Calculations on Na₄SnO₃ (Cc) with DFT-r2SCAN yield a hole effective mass (harmonic mean over directions) of 1.946 mₑ.